| crystal | symmetry | system | method | remark | result |
|---|---|---|---|---|---|
| TiV2MoO10 | P2_1 | - | r2SCAN+U | - | E-modulus 87 GPa |
| SrCaN (401) surface | C2/m | - | r2SCAN+rVV10 | - | surface energy σ 0.6 J m-2 |
| Yb4Ir7As6 | Im-3m | - | DFT (r2SCAN) | - | formation energy -0.8 eV per atom |
| Sr2PtO3 | Ama2 | (111) surface | r2SCAN+rVV10 | may be polar | surface energy σ 0.9 J m-2 |
| AlB2-type yttrium diboride (10-11) surface | P6/mmm | - | DFT (r2SCAN) | on (10−11), C next to Y, H to B and Y | r²SCAN barrier height ΔE‡ for dissociating adsorbed CH4 0.62 eV; ΔE‡_diss from CH4(g) (r²SCAN) 0.46 eV; final-state energy for CH4 dissociation onto adjacent sites (r2SCAN) -0.62 eV; transition-state (TS) energy for CH4 splitting at the r2SCAN level 0.46 eV |
| K3SbO (0001) surface | P3m1 | - | r2SCAN+rVV10 | - | surface energy σ 0.2 J m-2 |
| Si3O6S | P1 | - | DFT (r2SCAN) | - | mean atomic volume 15 A^3/atom |
| Ga4AlN5 | P-4m2 | - | r2SCAN+rVV10 | - | mean atomic volume 11 A^3/atom |